Simulation summary

Calculations on TiN(100), bare before modification, with each of 2.8 N per nm² replaced by 3 Cl (0.71 nm² supercell) with r²SCAN+rVV10 (remark: a rebuilt layer, which a real surface needn't reach; from a provisional projection) yield an initial-state average ICOHP of the back bonds to N left unbroken, for surface Ti that gains 1 added Cl neighbors of -3.46 eV and an average Ti-N back-bond ICOHP after surface modification (unbroken bonds, surface Ti with 1 added Cl) of -3.52 eV. With r²SCAN+rVV10, we obtain for a β-Si3N4(10-10) slab, initially clean, following replacement of nitrogen by fluorine (2.3 N nm⁻², 3 F for each) (1.32 nm² supercell) (remark: a rebuilt layer, which a real surface needn't reach; from a provisional projection) an initial-state average ICOHP of the back bonds to N left unbroken, for surface Si that gains 1 added F neighbors of -8.18 eV and an average Si-N back-bond ICOHP after surface modification (unbroken bonds, surface Si with 1 added F) of -8.57 eV.